Task: estimate the r²SCAN with HSE06 band edges result for the point defect N$_\text{O}$ in BaZn$_{2}$O$_{3}$ (space group Immm) (crystallographic position 4j, x/a = 0.5, y/b = 0, z/c = 0.21) (remark: further charges may be stable).
Answer: zero phonon line (electron capture at charge 0) 1.81 eV, relaxation energy (electron capture at charge 0) 0.78 eV, mean phonon energy (electron capture at charge 0) 48 meV, lower bound on the Huang Rhys factor (electron capture at charge 0) 16.3, classical barrier to nonradiative capture (electron capture at charge 0) 0.34 eV and emission peak if radiative (electron capture at charge 0) 1.03 eV

Q: What does HSE06 give for the point defect C$_\text{O}$ in monoclinic Sr$_{2}$SiO$_{4}$ (4e (0.35, 0.23, 0.82)) (remark: further charges may be stable)?
A: The zero phonon line (hole capture at charge -1) is 3.54 eV, the relaxation energy (hole capture at charge -1) is 1.11 eV, the mean phonon energy (hole capture at charge -1) is 65 meV, the lower bound on the Huang Rhys factor (hole capture at charge -1) is 17.2, the classical barrier to nonradiative capture (hole capture at charge -1) is 1.32 eV and the emission peak if radiative (hole capture at charge -1) is 2.42 eV.

Task: estimate the r²SCAN with HSE06 band edges result for the point defect Ge$_\text{Y}$ in cubic pyrochlore Y$_{2}$Ge$_{2}$O$_{7}$.
Answer: zero phonon line (hole capture at charge -1) 3.07 eV, relaxation energy (hole capture at charge -1) 1.51 eV, mean phonon energy (hole capture at charge -1) 46 meV, lower bound on the Huang Rhys factor (hole capture at charge -1) 32.6, classical barrier to nonradiative capture (hole capture at charge -1) 0.40 eV and emission peak if radiative (hole capture at charge -1) 1.56 eV

Task: estimate the r²SCAN+rVV10 with HSE06 band edges result for Li on Zn's site in ZnIn2TeSe3 (space group P1) (remark: further charges may be stable).
Answer: zero phonon line (electron capture at charge 0) 1.46 eV